First-principles data

| crystal | system | theory | remark | result |
|---|---|---|---|---|
| gas-phase reaction SnCl3(NCO) → SnCl3 + NCO | - | ωB97M-V//PBE0-D3(BJ) | not checked against measurements | bond dissociation enthalpy at 298 K 338.2 kJ/mol; Gibbs energy of reaction at 298 K and 1 bar 292 kJ/mol; Gibbs energy of reaction at 500 K and 1 bar 259 kJ/mol; Gibbs energy of reaction at 700 K and 1 bar 226 kJ/mol |
| gas-phase reaction TeI2 → TeI + I | - | PBE0-D3(BJ) | spin-orbit coupling is treated only roughly | bond dissociation enthalpy at 298 K 153.5 kJ/mol; reaction entropy at 298 K and 1 bar 113 J/(mol K) |
| gas-phase reaction ReCl2 → ReCl + Cl | - | r²SCAN-D4//PBE0-D3(BJ) | a ground state's spin is unsure | bond dissociation enthalpy at 298 K 488.3 kJ/mol |
| the gas-phase reaction CoEt(CO)4 → CoEt(CO)3 + CO | - | ωB97M(2)//PBE0-D3(BJ) | this method missed its lab check | bond dissociation enthalpy at 298 K 105.9 kJ/mol |
| the gas-phase reaction SiF3(hfac) → SiF3 + hfac | hfac: hexafluoroacetylacetonato | PBE0-D3(BJ) | not checked against measurements | bond dissociation enthalpy at 298 K 435.3 kJ/mol; reaction entropy at 298 K and 1 bar 211 J/(mol K) |
| gas-phase reaction Ta(SiCl3)Cl4 → TaCl4 + SiCl3 | - | ωB97M-V//PBE0-D3(BJ) | not checked against measurements | bond dissociation enthalpy at 298 K 182.3 kJ/mol; Gibbs energy of reaction at 298 K and 1 bar 127 kJ/mol; Gibbs energy of reaction at 500 K and 1 bar 88 kJ/mol; Gibbs energy of reaction at 700 K and 1 bar 49 kJ/mol |
| the gas-phase reaction BCl2(OiPr) → BCl(OiPr) + Cl | - | r²SCAN-D4//PBE0-D3(BJ) | not checked against measurements | bond dissociation enthalpy at 298 K 488.5 kJ/mol |
| the gas-phase reaction Zn(dmamp)2 → Zn(dmamp) + dmamp | dmamp: 1-dimethylamino-2-methyl-2-propoxo | ωB97M-V//PBE0-D3(BJ) | not checked against measurements | bond dissociation enthalpy at 298 K 420.8 kJ/mol; Gibbs energy of reaction at 298 K and 1 bar 352 kJ/mol; Gibbs energy of reaction at 500 K and 1 bar 302 kJ/mol; Gibbs energy of reaction at 700 K and 1 bar 254 kJ/mol |
| gas-phase reaction V(SH)4 → V(SH)3 + SH | - | ωB97M(2)//PBE0-D3(BJ) | not checked against measurements | bond dissociation enthalpy at 298 K 288.5 kJ/mol |
| gas-phase reaction AlHF2 → AlF2 + H | - | ωB97M-V//PBE0-D3(BJ) | not checked against measurements | bond dissociation enthalpy at 298 K 365.7 kJ/mol; Gibbs energy of reaction at 298 K and 1 bar 331 kJ/mol; Gibbs energy of reaction at 500 K and 1 bar 307 kJ/mol; Gibbs energy of reaction at 700 K and 1 bar 283 kJ/mol |
| gas-phase reaction BiMe2(OH) → BiMe2 + OH | - | ωB97M(2)//PBE0-D3(BJ) | not checked against measurements | bond dissociation enthalpy at 298 K 310.6 kJ/mol |
| gas-phase reaction Zn(triaz)2 → Zn(triaz) + triaz | triaz: 1,3-diisopropyltriazenido | PBE0-D3(BJ) | not checked against measurements | bond dissociation enthalpy at 298 K 342.5 kJ/mol; reaction entropy at 298 K and 1 bar 221 J/(mol K) |